Relaxed structures from a DFT study of these cases, among others:
- the reaction Zr(C2H5)3* + F* + C2H6(g) → Zr(C2H5)4* + HF(g) at the added Zr atom (originally bonded to 6 F) on β-ZrF4(100) with one added ZrF4 unit
- the reaction Zr(C2H5)4* → Zr(C2H5)4(g) at the added Zr atom (originally bonded to 6 F) on β-ZrF4(100) with one added ZrF4 unit
- the reaction Zr* + 4 F* → ZrF4(g) at the added Zr atom (originally bonded to 6 F) on β-ZrF4(100) with one added ZrF4 unit
- the reaction Zr* + 4 F* + 4 C2H6(g) → Zr(C2H5)4(g) + 4 HF(g) at the added Zr atom (originally bonded to 6 F) on β-ZrF4(100) with one added ZrF4 unit
- the etch reaction ZrF4(s) + 4 C2H6(g) → Zr(C2H5)4(g) + 4 HF(g) of bulk ZrF4 (C2/c)
- the reaction Zr(C2H5)3* + F* + Zn(C2H5)2(g) → Zr(C2H5)4* + ZnF(C2H5)(g) at the added Zr atom (originally bonded to 6 F) on β-ZrF4(100) with one added ZrF4 unit
- the reaction Zr* + 4 F* + 4 Zn(C2H5)2(g) → Zr(C2H5)4(g) + 4 ZnF(C2H5)(g) at the added Zr atom (originally bonded to 6 F) on β-ZrF4(100) with one added ZrF4 unit
- the added Zr atom (originally bonded to 6 F) carrying 3 C2H5 (the surface has 3 F fewer) on β-ZrF4(100) with one added ZrF4 unit

They can include metastable forms and reference structures, such as a clean host or a free molecule. Learned potentials proposed many of the starting structures, and made any amorphous part.

A slab (C8F128H20Zr33), relaxed in r2SCAN+rVV10 with the first 54 atoms held:
189
Lattice="12.5928 0 0 3.1541 12.1914 0 0 0 35" pbc="T T F"
F 8.293 0.229 6.013
F 3.203 1.425 6
F 3.574 6.325 6.014
F 11.076 7.521 6
F 10.513 4.226 6.604
F 6.764 6.041 6.618
F 5.794 10.322 6.604
F 14.638 12.137 6.617
F 1.495 4.386 6.896
F 9.369 10.482 6.896
F 5.878 0.895 7.079
F 13.751 6.991 7.079
F 4.005 3.724 7.285
F 11.879 9.819 7.285
Zr 4.113 1.719 7.613
Zr 2.83 5.574 7.57
Zr 11.987 7.815 7.613
Zr 10.704 11.67 7.57
F 10.845 2.102 8.087
F 6.126 8.197 8.088
F 8.74 5.354 8.188
F 4.021 11.45 8.188
F 11.486 5.972 8.32
F 6.767 12.068 8.32
F 4.787 5.819 8.4
F 12.66 11.915 8.4
Zr 11.532 0.152 8.48
Zr 10.416 4.125 8.471
Zr 6.812 6.248 8.48
Zr 5.697 10.221 8.471
F 7.436 0.999 9.049
F 2.662 2.151 9
F 2.717 7.094 9.049
F 10.536 8.247 9.001
F 0.376 1.393 9.327
F 5.309 2.244 9.284
F 8.855 3.015 9.265
F 12.305 3.808 9.312
F 6.688 4.335 9.289
F 8.249 7.488 9.327
F 13.182 8.34 9.285
F 4.135 9.111 9.265
F 7.586 9.904 9.312
F 14.561 10.431 9.289
F 2.225 4.56 9.396
F 10.1 10.656 9.396
F 10.72 0.757 10.428
Zr 7.088 2.545 10.386
Zr 1.327 2.974 10.4
F 10.132 5.055 10.414
F 6.001 6.853 10.428
Zr 2.369 8.641 10.386
Zr 9.201 9.069 10.4
F 5.413 11.15 10.414
F 6.212 0.951 11.436
F 1.828 1.189 11.446
F 9.706 7.291 11.449
F 8.641 1.645 11.489
F 3.089 3.328 11.496
F 8.029 4.056 11.46
F 13.382 4.647 11.534
F 14.083 7.057 11.456
F 3.921 7.742 11.491
F 10.968 9.442 11.496
F 3.308 10.152 11.461
F 8.68 10.74 11.541
F 12.281 2.461 11.562
F 5.625 3.478 11.556
F 7.56 8.559 11.564
F 13.493 9.57 11.554
Zr 9.38 5.392 12.344
Zr 4.663 11.486 12.344
F 12.213 0.099 12.371
Zr 10.608 1.467 12.369
F 10.292 3.491 12.387
F 7.493 6.196 12.36
Zr 5.888 7.561 12.366
F 5.569 9.582 12.391
F 5.091 5.689 12.742
F 11.386 5.687 12.773
F 6.67 11.779 12.771
F 12.967 11.78 12.756
F 4.604 1.786 13.14
F 2.686 5.165 13.098
Zr 4.303 3.82 13.171
Zr 13.397 5.977 13.163
F 12.491 7.883 13.185
Zr 12.175 9.911 13.175
F 10.566 11.279 13.151
Zr 8.685 12.089 13.155
F 1.518 0.664 13.959
F 6.902 1.281 13.954
F 9.302 1.796 13.977
F 13.107 4.032 14.028
F 8.613 4.335 14.017
F 9.374 6.754 13.966
F 2.191 7.31 14.005
F 4.572 7.884 13.982
F 10.525 8.94 14.024
F 8.347 10.147 14.024
F 3.9 10.435 14.026
F 11.812 1.875 14.075
F 2.695 2.837 14.082
F 6.203 3.656 14.086
F 7.081 7.953 14.083
F 14.119 9.731 14.05
F 4.871 0.196 15.103
Zr 0.986 2.304 15.14
Zr 7.821 2.732 15.13
F 4.151 4.67 15.085
F 12.704 6.24 15.106
Zr 8.846 8.421 15.13
Zr 3.092 8.811 15.116
F 12.071 10.685 15.112
F 9.581 3.166 16.13
F 4.904 9.318 16.085
F 0.19 0.661 16.19
F 8.219 0.912 16.167
F 2.603 1.429 16.25
F 6.085 2.199 16.231
F 8.127 6.775 16.247
F 10.494 7.596 16.215
F 13.902 8.287 16.175
F 9.759 10.043 16.2
F 1.898 3.874 16.265
F 3.532 7.09 16.258
F 12.163 3.065 16.465
F 7.362 4.269 16.484
F 7.445 9.155 16.457
F 2.67 10.289 16.534
Zr 4.505 1.125 17.046
Zr 3.366 5.143 17.041
Zr 12.361 7.196 17.047
Zr 11.226 11.227 17.055
F 11.359 5.381 17.239
F 5.418 5.664 17.181
F 6.796 11.426 17.178
F 13.295 11.809 17.187
F 4.122 3.203 17.307
F 11.982 9.3 17.347
F 14.085 6.037 17.38
F 9.372 12.162 17.477
Zr 7.34 5.758 17.937
Zr 5.926 9.641 17.896
Zr 15.195 11.828 17.907
Zr 10.725 3.411 17.967
F 4.55 11.338 18.178
F 9.08 4.709 18.294
H 9.312 6.945 18.329
F 6.622 7.673 18.279
F 11.895 1.557 18.476
F 9.413 2.138 18.537
F 4.327 8.842 18.575
H 8.887 9.286 18.579
F 4.216 1.143 18.901
F 3.457 5.206 18.912
F 12.304 7.246 18.924
F 11.383 11.342 18.922
C 9.191 7.292 19.377
F 6.649 4.966 19.497
C 9.294 8.799 19.478
H 10.354 9.07 19.525
F 14.704 11.024 19.528
F 11.504 4.009 19.577
F 6.759 10.12 19.61
H 8.258 6.891 19.826
H 9.984 6.774 19.919
H 9.011 11.986 20.225
H 5.7 7.813 20.657
Zr 8.335 9.782 21.341
C 8.974 11.908 21.329
H 7.653 0.919 21.492
H 5.09 0.469 21.647
C 5.986 7.73 21.709
H 11.076 11.39 21.671
H 6.778 6.975 21.776
C 7.211 0.002 21.896
H 5.116 7.302 22.22
H 10.716 8.448 22.183
H 5.639 9.826 22.186
C 6.432 9.072 22.293
C 9.682 8.475 22.531
H 9.35 7.459 22.74
H 7.179 0.107 22.982
H 6.614 8.97 23.371
H 8.891 10.343 23.464
C 9.487 9.42 23.712
H 10.418 9.839 24.093
H 8.932 8.969 24.534

A slab (C8F128H20Zr33), relaxed in r2SCAN+rVV10 with the first 54 atoms held:
189
Lattice="12.5928 0 0 3.1541 12.1914 0 0 0 35" pbc="T T F"
F 8.293 0.229 6.013
F 3.203 1.425 6
F 3.574 6.325 6.014
F 11.076 7.521 6
F 10.513 4.226 6.604
F 6.764 6.041 6.618
F 5.794 10.322 6.604
F 14.638 12.137 6.617
F 1.495 4.386 6.896
F 9.369 10.482 6.896
F 5.878 0.895 7.079
F 13.751 6.991 7.079
F 4.005 3.724 7.285
F 11.879 9.819 7.285
Zr 4.113 1.719 7.613
Zr 2.83 5.574 7.57
Zr 11.987 7.815 7.613
Zr 10.704 11.67 7.57
F 10.845 2.102 8.087
F 6.126 8.197 8.088
F 8.74 5.354 8.188
F 4.021 11.45 8.188
F 11.486 5.972 8.32
F 6.767 12.068 8.32
F 4.787 5.819 8.4
F 12.66 11.915 8.4
Zr 11.532 0.152 8.48
Zr 10.416 4.125 8.471
Zr 6.812 6.248 8.48
Zr 5.697 10.221 8.471
F 7.436 0.999 9.049
F 2.662 2.151 9
F 2.717 7.094 9.049
F 10.536 8.247 9.001
F 0.376 1.393 9.327
F 5.309 2.244 9.284
F 8.855 3.015 9.265
F 12.305 3.808 9.312
F 6.688 4.335 9.289
F 8.249 7.488 9.327
F 13.182 8.34 9.285
F 4.135 9.111 9.265
F 7.586 9.904 9.312
F 14.561 10.431 9.289
F 2.225 4.56 9.396
F 10.1 10.656 9.396
F 10.72 0.757 10.428
Zr 7.088 2.545 10.386
Zr 1.327 2.974 10.4
F 10.132 5.055 10.414
F 6.001 6.853 10.428
Zr 2.369 8.641 10.386
Zr 9.201 9.069 10.4
F 5.413 11.15 10.414
F 6.206 0.952 11.433
F 1.83 1.193 11.448
F 14.087 7.051 11.445
F 8.638 1.643 11.491
F 3.092 3.345 11.498
F 8.028 4.056 11.462
F 13.394 4.642 11.546
F 9.701 7.289 11.451
F 3.924 7.741 11.494
F 10.964 9.435 11.496
F 3.31 10.148 11.466
F 8.668 10.741 11.535
F 12.277 2.463 11.565
F 5.626 3.475 11.564
F 7.56 8.559 11.566
F 13.498 9.575 11.558
Zr 9.379 5.392 12.344
Zr 4.66 11.486 12.344
F 12.209 0.098 12.367
Zr 10.603 1.467 12.363
F 10.286 3.491 12.399
F 7.489 6.195 12.373
Zr 5.887 7.561 12.367
F 5.571 9.585 12.4
F 5.087 5.688 12.764
F 11.385 5.688 12.771
F 6.666 11.783 12.777
F 12.965 11.785 12.757
F 2.687 5.177 13.148
F 10.564 11.276 13.122
Zr 8.683 12.087 13.137
F 4.602 1.79 13.154
Zr 4.296 3.819 13.176
Zr 13.395 5.991 13.156
F 12.481 7.887 13.154
Zr 12.176 9.918 13.172
F 1.495 0.659 13.961
F 6.903 1.265 13.961
F 9.291 1.794 13.986
F 2.653 2.844 14.046
F 13.071 4.052 14.043
F 8.607 4.342 14.03
F 9.381 6.754 13.975
F 2.189 7.356 13.972
F 4.584 7.886 13.995
F 10.538 8.941 14.045
F 8.362 10.153 14.035
F 3.899 10.424 14.038
F 11.793 1.865 14.081
F 6.216 3.66 14.082
F 7.09 7.962 14.089
F 14.095 9.747 14.08
F 4.859 0.205 15.092
Zr 0.957 2.314 15.123
Zr 7.814 2.73 15.119
F 4.16 4.593 15.137
F 12.731 6.291 15.098
Zr 8.853 8.415 15.128
Zr 3.093 8.811 15.12
F 12.036 10.722 15.109
F 9.571 3.193 16.128
F 4.879 9.262 16.148
F 0.226 0.674 16.229
F 8.191 0.948 16.214
F 2.607 1.464 16.198
F 6.029 2.199 16.192
F 3.506 7.032 16.227
F 10.486 7.598 16.243
F 13.918 8.299 16.208
F 9.752 10.025 16.228
F 1.873 3.877 16.27
F 8.118 6.77 16.259
F 12.145 3.046 16.47
F 7.349 4.215 16.55
F 7.456 9.136 16.476
F 15.25 10.306 16.522
Zr 4.474 1.102 16.984
Zr 12.362 7.219 17.047
Zr 11.216 11.238 17.049
F 6.705 11.43 17.014
Zr 3.326 5.116 17.06
F 11.432 5.374 17.134
F 13.285 11.809 17.145
F 5.381 5.672 17.245
F 4.087 3.148 17.392
F 14.077 6.045 17.415
F 11.977 9.324 17.376
F 9.315 12.136 17.459
Zr 7.304 5.75 17.914
Zr 5.983 9.638 17.914
Zr 15.171 11.837 17.9
Zr 10.708 3.529 17.954
F 9.211 5.128 18.237
F 4.507 11.242 18.163
F 11.658 1.555 18.441
F 6.88 7.686 18.417
F 9.224 2.533 18.626
F 4.515 8.708 18.692
F 4.1 0.935 18.88
F 3.43 5.167 18.931
F 12.218 7.214 18.917
H 9.373 9.611 18.873
F 11.407 11.466 18.901
H 6.542 1.492 19.443
F 11.623 4.058 19.51
F 6.884 10.39 19.46
F 14.672 10.999 19.502
F 6.845 5.078 19.603
H 10.427 8.67 19.927
C 9.472 9.203 19.893
H 8.677 8.461 20
H 2.124 0.216 20.186
H 5.522 2.524 20.443
C 6.188 1.646 20.477
Zr 7.971 12.077 20.902
C 9.35 10.276 20.967
H 7.973 2.775 21.053
H 10.303 10.816 21.076
C 2.529 0.156 21.203
H 8.066 1.056 21.406
C 7.386 1.911 21.382
H 5.203 10.26 21.605
H 2.419 1.145 21.664
H 9.162 9.806 21.942
C 5.007 11.258 22.014
H 3.916 11.365 22.048
H 7.074 2.107 22.41
H 5.357 11.257 23.048
C 4.944 0.19 23.091
H 6.04 0.118 23.206
H 4.751 2.356 23.229
H 7.691 11.481 23.572
H 3.322 1.472 23.743
C 4.414 1.455 23.75
H 4.729 1.555 24.794

A slab (C8F128H20Zr33), relaxed in r2SCAN+rVV10 with the first 54 atoms held:
189
Lattice="12.5928 0 0 3.1541 12.1914 0 0 0 35" pbc="T T F"
F 8.293 0.229 6.013
F 3.203 1.425 6
F 3.574 6.325 6.014
F 11.076 7.521 6
F 10.513 4.226 6.604
F 6.764 6.041 6.618
F 5.794 10.322 6.604
F 14.638 12.137 6.617
F 1.495 4.386 6.896
F 9.369 10.482 6.896
F 5.878 0.895 7.079
F 13.751 6.991 7.079
F 4.005 3.724 7.285
F 11.879 9.819 7.285
Zr 4.113 1.719 7.613
Zr 2.83 5.574 7.57
Zr 11.987 7.815 7.613
Zr 10.704 11.67 7.57
F 10.845 2.102 8.087
F 6.126 8.197 8.088
F 8.74 5.354 8.188
F 4.021 11.45 8.188
F 11.486 5.972 8.32
F 6.767 12.068 8.32
F 4.787 5.819 8.4
F 12.66 11.915 8.4
Zr 11.532 0.152 8.48
Zr 10.416 4.125 8.471
Zr 6.812 6.248 8.48
Zr 5.697 10.221 8.471
F 7.436 0.999 9.049
F 2.662 2.151 9
F 2.717 7.094 9.049
F 10.536 8.247 9.001
F 0.376 1.393 9.327
F 5.309 2.244 9.284
F 8.855 3.015 9.265
F 12.305 3.808 9.312
F 6.688 4.335 9.289
F 8.249 7.488 9.327
F 13.182 8.34 9.285
F 4.135 9.111 9.265
F 7.586 9.904 9.312
F 14.561 10.431 9.289
F 2.225 4.56 9.396
F 10.1 10.656 9.396
F 10.72 0.757 10.428
Zr 7.088 2.545 10.386
Zr 1.327 2.974 10.4
F 10.132 5.055 10.414
F 6.001 6.853 10.428
Zr 2.369 8.641 10.386
Zr 9.201 9.069 10.4
F 5.413 11.15 10.414
F 6.212 0.951 11.437
F 1.827 1.189 11.447
F 9.706 7.292 11.449
F 8.642 1.645 11.489
F 3.089 3.327 11.496
F 8.029 4.055 11.46
F 13.382 4.647 11.534
F 14.083 7.057 11.457
F 3.921 7.742 11.492
F 10.967 9.442 11.497
F 3.308 10.152 11.461
F 8.68 10.741 11.541
F 12.281 2.46 11.562
F 5.625 3.478 11.556
F 7.56 8.559 11.564
F 13.493 9.57 11.555
Zr 9.38 5.392 12.344
Zr 4.663 11.486 12.344
F 12.213 0.099 12.373
Zr 10.608 1.467 12.369
F 10.293 3.491 12.387
F 7.493 6.195 12.36
Zr 5.888 7.561 12.365
F 5.568 9.582 12.392
F 5.091 5.689 12.743
F 11.386 5.687 12.774
F 6.67 11.779 12.772
F 12.967 11.78 12.756
F 4.604 1.786 13.141
F 2.687 5.165 13.098
Zr 4.303 3.819 13.17
Zr 13.397 5.977 13.163
F 12.492 7.882 13.185
Zr 12.176 9.911 13.176
F 10.566 11.278 13.152
Zr 8.685 12.088 13.156
F 1.518 0.663 13.961
F 6.901 1.28 13.955
F 9.302 1.795 13.977
F 13.109 4.032 14.029
F 8.613 4.335 14.017
F 9.374 6.754 13.965
F 2.191 7.307 14.007
F 4.572 7.883 13.982
F 10.527 8.939 14.027
F 8.347 10.146 14.023
F 3.901 10.434 14.027
F 11.813 1.876 14.076
F 2.695 2.836 14.083
F 6.203 3.654 14.085
F 7.08 7.953 14.081
F 14.12 9.729 14.05
F 4.87 0.194 15.105
Zr 0.987 2.303 15.141
Zr 7.822 2.731 15.129
F 4.151 4.67 15.084
F 12.7 6.24 15.106
Zr 8.845 8.42 15.13
Zr 3.092 8.811 15.116
F 12.072 10.686 15.112
F 9.581 3.166 16.129
F 4.903 9.317 16.088
F 0.189 0.66 16.19
F 8.221 0.912 16.167
F 6.086 2.198 16.231
F 8.123 6.775 16.242
F 10.492 7.596 16.218
F 13.902 8.287 16.175
F 9.759 10.044 16.199
F 2.605 1.425 16.25
F 1.9 3.872 16.265
F 3.534 7.09 16.259
F 12.162 3.066 16.462
F 7.363 4.268 16.481
F 7.443 9.155 16.455
F 2.669 10.288 16.535
Zr 4.507 1.125 17.047
Zr 3.367 5.142 17.041
Zr 12.362 7.196 17.046
Zr 11.226 11.227 17.056
F 11.356 5.384 17.245
F 5.419 5.663 17.18
F 6.802 11.424 17.19
F 13.294 11.807 17.191
F 4.124 3.203 17.306
F 11.981 9.299 17.346
F 14.085 6.035 17.377
F 9.373 12.162 17.478
Zr 7.341 5.755 17.935
Zr 5.926 9.638 17.9
Zr 15.196 11.828 17.907
Zr 10.725 3.408 17.966
F 4.551 11.335 18.178
F 9.077 4.701 18.299
H 9.312 6.936 18.305
F 6.622 7.67 18.279
F 11.9 1.558 18.474
F 9.416 2.129 18.53
F 4.326 8.841 18.576
H 8.87 9.276 18.555
F 4.225 1.147 18.904
F 3.457 5.207 18.911
F 12.311 7.25 18.924
F 11.378 11.338 18.925
C 9.197 7.286 19.353
C 9.29 8.793 19.448
F 6.648 4.961 19.493
H 10.348 9.072 19.487
F 14.706 11.027 19.531
F 11.504 4.005 19.576
F 6.749 10.107 19.621
H 8.27 6.878 19.811
H 9.996 6.775 19.89
H 8.975 11.993 20.274
H 5.678 7.777 20.65
Zr 8.341 9.743 21.334
C 8.928 11.883 21.375
H 7.499 1.03 21.627
H 4.991 0.388 21.7
H 6.77 6.897 21.721
C 5.987 7.664 21.692
H 11.062 11.52 21.707
C 7.133 0.057 21.971
H 10.776 8.492 22.094
H 5.124 7.236 22.214
H 5.676 9.749 22.233
C 6.464 8.985 22.298
C 9.75 8.453 22.466
H 9.474 7.414 22.647
H 7.087 0.097 23.061
H 6.672 8.852 23.369
H 8.894 10.251 23.474
C 9.534 9.347 23.681
H 10.451 9.794 24.065
H 9.011 8.843 24.492

A slab (C8F128H20Zr33), relaxed in r2SCAN+rVV10 with the first 54 atoms held:
189
Lattice="12.5928 0 0 3.1541 12.1914 0 0 0 35" pbc="T T F"
F 8.293 0.229 6.013
F 3.203 1.425 6
F 3.574 6.325 6.014
F 11.076 7.521 6
F 10.513 4.226 6.604
F 6.764 6.041 6.618
F 5.794 10.322 6.604
F 14.638 12.137 6.617
F 1.495 4.386 6.896
F 9.369 10.482 6.896
F 5.878 0.895 7.079
F 13.751 6.991 7.079
F 4.005 3.724 7.285
F 11.879 9.819 7.285
Zr 4.113 1.719 7.613
Zr 2.83 5.574 7.57
Zr 11.987 7.815 7.613
Zr 10.704 11.67 7.57
F 10.845 2.102 8.087
F 6.126 8.197 8.088
F 8.74 5.354 8.188
F 4.021 11.45 8.188
F 11.486 5.972 8.32
F 6.767 12.068 8.32
F 4.787 5.819 8.4
F 12.66 11.915 8.4
Zr 11.532 0.152 8.48
Zr 10.416 4.125 8.471
Zr 6.812 6.248 8.48
Zr 5.697 10.221 8.471
F 7.436 0.999 9.049
F 2.662 2.151 9
F 2.717 7.094 9.049
F 10.536 8.247 9.001
F 0.376 1.393 9.327
F 5.309 2.244 9.284
F 8.855 3.015 9.265
F 12.305 3.808 9.312
F 6.688 4.335 9.289
F 8.249 7.488 9.327
F 13.182 8.34 9.285
F 4.135 9.111 9.265
F 7.586 9.904 9.312
F 14.561 10.431 9.289
F 2.225 4.56 9.396
F 10.1 10.656 9.396
F 10.72 0.757 10.428
Zr 7.088 2.545 10.386
Zr 1.327 2.974 10.4
F 10.132 5.055 10.414
F 6.001 6.853 10.428
Zr 2.369 8.641 10.386
Zr 9.201 9.069 10.4
F 5.413 11.15 10.414
F 6.188 0.955 11.432
F 14.089 7.045 11.439
F 9.705 7.287 11.447
F 1.836 1.196 11.451
F 8.633 1.638 11.489
F 3.104 3.353 11.484
F 8.028 4.054 11.461
F 3.924 7.74 11.488
F 10.958 9.439 11.499
F 13.497 9.579 11.55
F 3.312 10.149 11.46
F 8.663 10.747 11.526
F 12.28 2.46 11.568
F 5.625 3.463 11.568
F 13.403 4.634 11.556
F 7.564 8.556 11.564
Zr 9.382 5.391 12.342
Zr 4.66 11.484 12.347
F 12.208 0.095 12.357
Zr 10.604 1.464 12.365
F 10.287 3.485 12.388
F 7.494 6.193 12.368
Zr 5.887 7.561 12.371
F 5.577 9.584 12.385
F 12.963 11.785 12.747
F 5.09 5.681 12.757
F 11.389 5.682 12.763
F 6.668 11.783 12.789
F 12.476 7.885 13.123
F 10.564 11.271 13.123
Zr 8.689 12.08 13.137
F 4.597 1.788 13.202
Zr 4.291 3.815 13.175
F 2.693 5.193 13.152
Zr 13.398 5.996 13.163
Zr 12.182 9.915 13.174
F 6.913 1.273 13.93
F 1.478 0.648 13.965
F 9.296 1.79 13.98
F 2.602 2.862 13.985
F 8.62 4.342 14.026
F 9.396 6.755 13.964
F 2.175 7.371 13.971
F 4.575 7.881 13.977
F 8.38 10.126 14.007
F 3.903 10.415 14.017
F 11.796 1.851 14.089
F 6.228 3.671 14.067
F 13.052 4.076 14.068
F 7.093 7.959 14.078
F 10.564 8.931 14.063
F 14.09 9.744 14.069
F 4.923 0.148 15.1
Zr 0.956 2.317 15.133
Zr 7.807 2.727 15.111
F 4.161 4.551 15.136
F 12.727 6.33 15.096
Zr 8.867 8.408 15.128
Zr 3.093 8.82 15.135
F 12.04 10.72 15.101
F 2.681 1.481 16.097
F 9.575 3.174 16.112
F 4.891 9.225 16.115
F 8.18 0.949 16.206
F 6.019 2.194 16.161
F 8.089 6.756 16.205
F 3.499 7.003 16.193
F 13.938 8.317 16.244
F 9.761 10.036 16.234
F 0.318 0.7 16.318
F 1.885 3.865 16.28
F 10.477 7.588 16.264
F 12.145 3.048 16.465
F 7.364 4.202 16.55
F 7.47 9.132 16.455
F 15.269 10.37 16.453
Zr 4.48 1.072 16.979
F 6.675 11.415 16.992
Zr 3.342 5.106 17.071
F 11.466 5.366 17.12
Zr 12.372 7.223 17.064
Zr 11.246 11.243 17.059
F 13.302 11.795 17.107
F 5.392 5.689 17.244
F 4.104 3.139 17.399
F 14.087 6.045 17.423
F 11.969 9.318 17.386
F 9.322 12.153 17.501
Zr 10.671 3.556 17.938
Zr 7.325 5.747 17.91
Zr 5.996 9.565 17.896
Zr 15.187 11.84 17.958
F 9.26 5.246 18.206
F 4.452 10.987 18.15
F 11.38 1.544 18.34
F 7.047 7.685 18.442
F 4.623 8.449 18.613
F 9.093 2.743 18.657
F 3.928 0.929 18.833
F 3.434 5.153 18.941
F 12.183 7.203 18.928
F 11.436 11.491 18.907
H 1.505 0.921 18.998
H 9.295 9.72 19.044
F 14.496 10.692 19.279
F 6.815 10.385 19.44
F 11.679 3.992 19.473
H 6.26 1.568 19.632
F 6.859 5.042 19.582
H 0.106 0.401 20.043
C 1.14 0.837 20.036
C 9.398 9.431 20.102
H 10.398 9.001 20.216
H 5.104 2.703 20.329
H 8.676 8.628 20.271
H 0.973 1.865 20.368
C 5.745 1.843 20.573
H 4.991 11.161 20.858
C 2.054 0.043 20.952
Zr 4.428 0.043 20.962
C 9.137 10.602 21.041
H 10.001 11.29 21.025
H 7.447 3.032 21.273
C 6.789 2.227 21.618
H 7.431 1.381 21.879
H 1.789 0.303 21.982
H 9.088 10.239 22.078
H 6.317 2.567 22.542
C 4.33 0.351 23.16
H 5.398 0.41 23.425
H 3.908 1.339 23.384
H 7.206 10.46 23.763
H 5.724 11.403 23.767
C 6.795 11.451 23.978
H 6.899 11.603 25.058
